## amorphous Al2O3 surface bearing 7.2 OH groups per nm², reaction O-H* + InMe3 → O-InMe2* + CH4 (InMe3 = trimethylindium) at a full inhibitor layer of (dimethylamino)trimethylsilane (bound by SiMe3(NMe2) + H* → SiC3H9* + C2H7N; 2.7 per nm²), 1.11 nm² cell, gas at 10 Pa
transition-state theory on ωB97M-V//r2SCAN+rVV10 results
remark: not checked against measurements; from a constrained structure, not a true saddle; one patch of a glass that a learned potential made; the slab has a lower form; with estimated vibrations
Arrhenius activation energy of the reaction from the adsorbed state (250 °C): 0.83 eV
log10 of the rate constant of the reaction from the adsorbed state in s⁻¹ (250 °C): 3.3
log10 of the reverse rate constant in s⁻¹ (250 °C): -11.6
log10 of the reaction probability per collision (250 °C): -7.2

## amorphous Si3N4 with 4.3 NH2 and 4.3 NH per nm², reaction Ru(tmm)(CO)3 → Ru(tmm)(CO)2* + CO (Ru(tmm)(CO)3 = tricarbonyl(trimethylenemethane)ruthenium) at a full inhibitor layer of pinacolborane (bound by HBpin + H* → BC6H12O2* + H2; 1.7 per nm²), less one molecule per cell,, 1.16 nm² cell, gas at 10 Pa
transition-state theory on optB88-vdW//r2SCAN+rVV10 results
remark: not checked against measurements; an unconfirmed saddle; its edge-sharing tetrahedra may be unusually reactive; one patch of a glass that a learned potential made; the slab has a lower form; with estimated vibrations
Arrhenius activation energy of the reaction from the adsorbed state (250 °C): 1.55 eV
log10 of the rate constant of the reaction from the adsorbed state in s⁻¹ (250 °C): -1.3
log10 of the reverse rate constant in s⁻¹ (250 °C): 4.3
log10 of the reaction probability per collision (250 °C): -10.6

## amorphous MoO3 with 4.1 OH per nm² (a model of molybdenum's native oxide), reaction C2H5O* + H2 → EtOH + H* at a full inhibitor layer of ethanol (bound by EtOH + OH* → C2H5O* + H2O; 3.4 per nm²), 1.46 nm² cell, gas at 10 Pa
transition-state theory on ωB97M-V//r2SCAN+rVV10 results
remark: r2SCAN+rVV10 missed its lab check on layers' densities and losses; one patch of a glass that a learned potential made
Arrhenius activation energy of the reaction from the adsorbed state (250 °C): 1.74 eV
log10 of the rate constant of the reaction from the adsorbed state in s⁻¹ (250 °C): -5.9
log10 of the reverse rate constant in s⁻¹ (250 °C): 12.1
log10 of the reaction probability per collision (250 °C): -18.9

## bare tungsten(110), reaction MoF6 → MoF5* + F* at a full inhibitor layer of ethanol (bound by EtOH → C2H5O* + ½ H2; 6.7 per nm²), 1.48 nm² cell, gas at 10 Pa
transition-state theory on rev-vdW-DF2//r2SCAN+rVV10 results
remark: not checked against measurements; from a constrained structure, not a true saddle; the adsorbed precursor is ionized, so this holds only at about one per cell; the rate leaves out the wait in a deeper state, so may be far too fast; the top may be a constrained point on the way into the layer; with estimated vibrations
Arrhenius activation energy of the reaction from the adsorbed state (400 °C): 1.05 eV
log10 of the rate constant of the reaction from the adsorbed state in s⁻¹ (400 °C): 4.5

## bare copper(111), reaction Ru(chd)(CO)3 → Ru(chd)(CO)2* + CO* (Ru(chd)(CO)3 = tricarbonyl(1,3-cyclohexadiene)ruthenium) at a full inhibitor layer of pyridine (bound by pyridine → C5H4N* + ½ H2; 4.7 per nm²), less one molecule per cell,, 1.48 nm² cell, gas at 10 Pa
transition-state theory on rev-vdW-DF2//r2SCAN+rVV10 results
remark: not checked against measurements; an unconfirmed saddle; the inhibitors move aside, over an unknown barrier; with estimated vibrations
Arrhenius activation energy of the reaction from the adsorbed state (250 °C): 1.80 eV
log10 of the rate constant of the reaction from the adsorbed state in s⁻¹ (250 °C): -4.9
log10 of the reverse rate constant in s⁻¹ (250 °C): 12.2
log10 of the forward rate per site in s⁻¹, ignoring the reverse reaction (250 °C): -14.4

## disordered RuO2 on Ru(0001) with an OH density of 3.8 nm⁻² (ruthenium native-oxide model), reaction [C4H10O3P]H* + Ru(EtCp)2 → [C4H10O3P]Ru(EtCp)* + EtCpH (Ru(EtCp)2 = bis(ethylcyclopentadienyl)ruthenium) at a full inhibitor layer of butylphosphonic acid (bound by BuPO3H2 + OH* → PC4H10O3* + H2O; 3.8 per nm²), 1.57 nm² cell, gas at 10 Pa
transition-state theory on r2SCAN+rVV10 results
remark: not checked against measurements; a spectator ligand has slipped on or left its metal; from a constrained structure, not a true saddle; one patch of a glass that a learned potential made; with estimated vibrations
Arrhenius activation energy of the reaction from the adsorbed state (250 °C): 2.71 eV
log10 of the prefactor of the reaction from the adsorbed state in s⁻¹ (250 °C): 13.5
log10 of the rate constant of the reaction from the adsorbed state in s⁻¹ (250 °C): -12.5
log10 of the reverse rate constant in s⁻¹ (250 °C): 10.1
log10 of the reaction probability per collision (250 °C): -23.0

## amorphous HfO2 surface bearing 6.7 OH groups per nm², reaction [C5H7O2]* + HfCpCl3 → Cl* + [C5H7O2]Hf(C5H5)Cl2* (HfCpCl3 = trichloro(cyclopentadienyl)hafnium) at a full inhibitor layer of acetylacetone (enol) (bound by Hacac + OH* → C5H7O2* + H2O; 3.3 per nm²), 1.19 nm² cell, gas at 10 Pa
transition-state theory on r2SCAN+rVV10 results
remark: not checked against measurements; from a constrained structure, not a true saddle; one patch of a glass that a learned potential made; the true top may be higher; with estimated vibrations
Arrhenius activation energy of the reaction from the adsorbed state (250 °C): 1.36 eV
log10 of the prefactor of the reaction from the adsorbed state in s⁻¹ (250 °C): 12.0
log10 of the rate constant of the reaction from the adsorbed state in s⁻¹ (250 °C): -1.1
log10 of the forward rate per site in s⁻¹, ignoring the reverse reaction (250 °C): -10.3

## AlN(0001), with NH2 on three in four of the top Al atoms and NH3 on the rest, carrying the product of N-H* + Ru(EtCp)(dmpd) → N-Ru(EtCp)* + Hdmpd, reaction Ru(EtCp)* + H2 → RuH* + EtCpH, 1.00 nm² cell, gas at 10 Pa
transition-state theory on rev-vdW-DF2//r2SCAN+rVV10 results
remark: not checked against measurements; a lower path may exist; a structure isn't fully relaxed; the polar slab has an unscreened field; the precursor's own reaction is doubtful; the saddle covers only part of the step; the saddle may be that of another motion
Arrhenius activation energy of the reaction from the adsorbed state (250 °C): 2.07 eV
log10 of the rate constant of the reaction from the adsorbed state in s⁻¹ (250 °C): -8.1
log10 of the reverse rate constant in s⁻¹ (250 °C): 6.4
log10 of the forward rate per site in s⁻¹, ignoring the reverse reaction (250 °C): -14.5

## bare ruthenium(0001), reaction CCTBA → Co2(CO)5(C6H10)* + CO* (CCTBA = dicobalt hexacarbonyl tert-butylacetylene) at a full inhibitor layer of butanethiol (bound by BuSH → C4H9S* + ½ H2; 5.7 per nm²), 1.57 nm² cell, gas at 10 Pa
transition-state theory on rev-vdW-DF2//r2SCAN+rVV10 results
remark: not checked against measurements; a surface atom is drawn up, over an unknown barrier; from a constrained structure, not a true saddle; the inhibitors move aside, over an unknown barrier; with estimated vibrations
Arrhenius activation energy of the reaction from the adsorbed state (250 °C): 5.76 eV
log10 of the rate constant of the reaction from the adsorbed state in s⁻¹ (250 °C): -46.0
log10 of the reaction probability per collision (250 °C): -60.2

## distorted bare cubic TaN(100) surface, reaction MoO2Cl2 → MoO2Cl* + Cl* at a full inhibitor layer of pyridine (bound by pyridine → C5H4N* + ½ H2; 5.2 per nm²), less one molecule per cell,, 1.54 nm² cell, gas at 10 Pa
transition-state theory on r2SCAN+rVV10 results
remark: not checked against measurements; a lower path may exist; from a constrained structure, not a true saddle; the ideal slab's distortion is peculiar to this cell; the top may be a constrained point on the way into the layer; with estimated vibrations
Arrhenius activation energy of the reaction from the adsorbed state (400 °C): 2.65 eV
log10 of the prefactor of the reaction from the adsorbed state in s⁻¹ (400 °C): 15.5
log10 of the rate constant of the reaction from the adsorbed state in s⁻¹ (400 °C): -4.3
log10 of the reverse rate constant in s⁻¹ (400 °C): -2.4
log10 of the forward rate per site in s⁻¹, ignoring the reverse reaction (400 °C): -4.3

## bare TiN(100), reaction MoOCl4 → MoOCl3* + Cl* at a full inhibitor layer of 3-hexyne (bound by hexyne → C6H9* + ½ H2; 2.8 per nm²), less one molecule per cell,, 1.78 nm² cell, gas at 10 Pa
transition-state theory on rev-vdW-DF2//r2SCAN+rVV10 results
remark: not checked against measurements; its electronic state is in doubt; with estimated vibrations
Arrhenius activation energy of the reaction from the adsorbed state (400 °C): 0.62 eV
log10 of the rate constant of the reaction from the adsorbed state in s⁻¹ (400 °C): 8.6
log10 of the reverse rate constant in s⁻¹ (400 °C): 11.3
log10 of the forward rate per site in s⁻¹, ignoring the reverse reaction (400 °C): 4.1

## 4H-SiC(0001) surface with each outermost Si atom capped by a single H, reaction Si-H* + Hf(OtBu)4 → Si-Hf(OtBu)3* + tBuOH (Hf(OtBu)4 = tetrakis(tert-butoxo)hafnium), 1.56 nm² cell, gas at 10 Pa
transition-state theory on HSE06-D3(BJ)//r2SCAN+rVV10 results
remark: r2SCAN+rVV10 missed its lab check on sticking probabilities; from a constrained structure, not a true saddle; on the hexagonally stacked one of this polytype's two terraces; with estimated vibrations
Arrhenius activation energy of the reaction from the adsorbed state (250 °C): 2.21 eV
log10 of the rate constant of the reaction from the adsorbed state in s⁻¹ (250 °C): -12.5
log10 of the reaction probability per collision (250 °C): -23.6

## hydroxylated (0001) surface of wurtzite ZnO with 5.6 bridging OH groups per nm², reaction Ru(tmm)(CO)3 → RuC7H6O3* (in which the surface's O-H bond parts; Ru(tmm)(CO)3 = tricarbonyl(trimethylenemethane)ruthenium) at a full inhibitor layer of (dimethylamino)trimethylsilane (bound by SiMe3(NMe2) + H* → SiC3H9* + C2H7N; 2.8 per nm²), 1.44 nm² cell, gas at 10 Pa
transition-state theory on HSE06-D3(BJ)//r2SCAN+rVV10 results
remark: not checked against measurements; the polar slab has an unscreened field; with estimated vibrations
Arrhenius activation energy of the reaction from the adsorbed state (250 °C): 1.83 eV
log10 of the rate constant of the reaction from the adsorbed state in s⁻¹ (250 °C): -4.6
log10 of the reverse rate constant in s⁻¹ (250 °C): 10.3
log10 of the forward rate per site in s⁻¹, ignoring the reverse reaction (250 °C): -15.1

## hydroxylated monoclinic ZrO2(-111), with 4.5 bridging OH per nm², reaction O-H* + HfCl4 → O-HfCl3* + HCl at a full inhibitor layer of acetic acid (bound by AcOH + OH* → C2H3O2* + H2O; 4.5 per nm²), less one molecule per cell,, 1.33 nm² cell, gas at 10 Pa
transition-state theory on ωB97M-V//r2SCAN+rVV10 results
remark: not checked against measurements; with estimated vibrations
Arrhenius activation energy of the reaction from the adsorbed state (250 °C): 0.70 eV
log10 of the rate constant of the reaction from the adsorbed state in s⁻¹ (250 °C): 6.4
log10 of the reverse rate constant in s⁻¹ (250 °C): 11.5
Arrhenius activation energy of desorption of the gaseous product (250 °C): 0.62 eV
log10 of the rate constant of desorption of the gaseous product in s⁻¹ (250 °C): 9.2
log10 of the reaction probability per collision (250 °C): 0.0

## wurtzite CoO(0001) with 5.7 bridging OH per nm² (a model of cobalt's native oxide), reaction [C4H9O3P]H* + MoCl5 → [C4H9O3P]MoCl4* + HCl at a full inhibitor layer of butylphosphonic acid (bound by BuPO3H2 → PC4H10O3* + H*; 2.8 per nm²), 1.40 nm² cell, gas at 10 Pa
transition-state theory on r2SCAN+rVV10 results
remark: not checked against measurements; an unconfirmed saddle; its electronic state is in doubt; with estimated vibrations
Arrhenius activation energy of the reaction from the adsorbed state (400 °C): 0.73 eV
log10 of the prefactor of the reaction from the adsorbed state in s⁻¹ (400 °C): 13.2
log10 of the rate constant of the reaction from the adsorbed state in s⁻¹ (400 °C): 7.8
log10 of the reaction probability per collision (400 °C): 0.0

## amorphous SiO2 with 4.1 OH per nm², reaction O-H* + MoCl5 → O-MoCl4* + HCl at a full inhibitor layer of octylphosphonic acid (bound by OctPO3H2 + OH* → PC8H18O3* + H2O; 4.1 per nm²), less one molecule per cell,, 1.45 nm² cell, gas at 10 Pa
transition-state theory on HSE06-D3(BJ)//r2SCAN+rVV10 results
remark: not checked against measurements; an unconfirmed saddle; one patch of a glass that a learned potential made; the reference layer relaxed to a lower form; the slab has a lower form; with estimated vibrations
Arrhenius activation energy of the reaction from the adsorbed state (400 °C): 1.24 eV
log10 of the rate constant of the reaction from the adsorbed state in s⁻¹ (400 °C): 2.5
log10 of the reverse rate constant in s⁻¹ (400 °C): 0.1
log10 of the reaction probability per collision (400 °C): -8.6

## Mo(110)-(2×1)-O (0.5 ML, threefold hollow sites), reaction HfCl4 → HfCl3* + Cl* at a full inhibitor layer of aniline (bound by aniline → C6H6N* + ½ H2; 3.9 per nm²), less one molecule per cell,, 1.82 nm² cell, gas at 10 Pa
transition-state theory on rev-vdW-DF2//r2SCAN+rVV10 results
remark: not checked against measurements; from a constrained structure, not a true saddle; the top may be a constrained point on the way into the layer; with estimated vibrations
Arrhenius activation energy of the reaction from the adsorbed state (250 °C): 0.55 eV
log10 of the rate constant of the reaction from the adsorbed state in s⁻¹ (250 °C): 6.8
log10 of the reverse rate constant in s⁻¹ (250 °C): 4.4
log10 of the forward rate per site in s⁻¹, ignoring the reverse reaction (250 °C): -1.5

## hexagonal La2O3(0001) surface with a hydroxyl density of 10.0 OH/nm², reaction O-H* + HfCl4 → O-HfCl3* + HCl at a full inhibitor layer of butanethiol (bound by BuSH + OH* → C4H9S* + H2O; 5.8 per nm²), 1.20 nm² cell, gas at 10 Pa
transition-state theory on HSE06-D3(BJ)//r2SCAN+rVV10 results
remark: not checked against measurements; a higher saddle may lie on the way; from a constrained structure, not a true saddle; other bonds change too; the slab has a lower form; the surface has many forms, and lower ones may exist; with estimated vibrations
Arrhenius activation energy of the reaction from the adsorbed state (250 °C): 1.81 eV
log10 of the rate constant of the reaction from the adsorbed state in s⁻¹ (250 °C): -5.3
log10 of the reaction probability per collision (250 °C): -18.8

## Si(100)-(2×1) surface with one OH and one H per dimer and all OH groups aligned on one side of the row, reaction O-H* + MoCl5 → O-MoCl4* + HCl at a full inhibitor layer of (dimethylamino)trimethylsilane (bound by SiMe3(NMe2) + H* → SiC3H9* + C2H7N; 3.4 per nm²), less one molecule per cell,, 1.18 nm² cell, gas at 10 Pa
transition-state theory on r2SCAN+rVV10 results
remark: not checked against measurements; an electron may have moved between the precursor and the surface; its electronic state is in doubt; with estimated vibrations
Arrhenius activation energy of the reaction from the adsorbed state (400 °C): 1.31 eV
log10 of the prefactor of the reaction from the adsorbed state in s⁻¹ (400 °C): 11.1
log10 of the rate constant of the reaction from the adsorbed state in s⁻¹ (400 °C): 1.3

## bare tantalum(110), reaction HfCl4 → HfCl3* + Cl* at a full inhibitor layer of aniline (bound by aniline → C6H6N* + ½ H2; 2.4 per nm²), less one molecule per cell,, 1.23 nm² cell, gas at 10 Pa
transition-state theory on optB88-vdW//r2SCAN+rVV10 results
remark: not checked against measurements; with estimated vibrations
Arrhenius activation energy of the reaction from the adsorbed state (250 °C): 0.59 eV
log10 of the rate constant of the reaction from the adsorbed state in s⁻¹ (250 °C): 7.4
log10 of the reverse rate constant in s⁻¹ (250 °C): 12.3
log10 of the forward rate per site in s⁻¹, ignoring the reverse reaction (250 °C): 4.1

## amorphous TiO2 surface bearing 4.1 OH groups per nm², reaction O-H* + TiCl4 → O-TiCl3* + HCl at a full inhibitor layer of acetylacetone (enol) (bound by Hacac + OH* → C5H7O2* + H2O; 2.0 per nm²), 1.46 nm² cell, gas at 10 Pa
transition-state theory on r2SCAN+rVV10 results
remark: not checked against measurements; from a constrained structure, not a true saddle; one patch of a glass that a learned potential made; the products lie above the transition state; with estimated vibrations
Arrhenius activation energy of the reaction from the adsorbed state (250 °C): 0.43 eV
log10 of the prefactor of the reaction from the adsorbed state in s⁻¹ (250 °C): 13.1
log10 of the rate constant of the reaction from the adsorbed state in s⁻¹ (250 °C): 9.0
log10 of the reaction probability per collision (250 °C): -0.1

## bare platinum(111), reaction HfCp(NMe2)3 → C11H22HfN3* + H* (by C-H scission; HfCp(NMe2)3 = (cyclopentadienyl)tris(dimethylamido)hafnium), 1.07 nm² cell, gas at 10 Pa
transition-state theory on r2SCAN+rVV10 results
remark: this method missed its lab check on sticking probabilities; its electronic state is in doubt; with estimated vibrations
Arrhenius activation energy of the reaction from the adsorbed state (250 °C): 0.73 eV
log10 of the prefactor of the reaction from the adsorbed state in s⁻¹ (250 °C): 14.1
log10 of the rate constant of the reaction from the adsorbed state in s⁻¹ (250 °C): 7.1
log10 of the reverse rate constant in s⁻¹ (250 °C): 1.9
log10 of the reaction probability per collision (250 °C): 0.0

## amorphous Ta2O5 with 4.7 OH per nm², reaction [C4H10O3P]* + Ru(tmm)(CO)3 → [C4H10O3P]Ru(tmm)(CO)2* + CO (Ru(tmm)(CO)3 = tricarbonyl(trimethylenemethane)ruthenium) at a full inhibitor layer of butylphosphonic acid (bound by BuPO3H2 + OH* → PC4H10O3* + H2O; 4.7 per nm²), 1.27 nm² cell, gas at 10 Pa
transition-state theory on optB88-vdW//r2SCAN+rVV10 results
remark: not checked against measurements; a higher saddle may lie on the way; from a constrained structure, not a true saddle; one patch of a glass that a learned potential made; the slab has a lower form; with estimated vibrations
Arrhenius activation energy of the reaction from the adsorbed state (250 °C): 2.73 eV
log10 of the rate constant of the reaction from the adsorbed state in s⁻¹ (250 °C): -13.5
log10 of the reverse rate constant in s⁻¹ (250 °C): 10.4
log10 of the reaction probability per collision (250 °C): -25.3